Calculated properties

formula, case, functional, computed E_gap (at the transition state) [eV]
polar orthorhombic (Pca21) ZrO2 with Sc on 6.25% of the cation sites and compensating vacancies on 1.56% of the O sites, "(111) film at +1% biaxial strain, one quasi-random Zr30Sc2O63 cell, uniform polarization reversal with the polar and spacer layers swapping roles", HSE06 on r²SCAN+rVV10 geometries, 5.3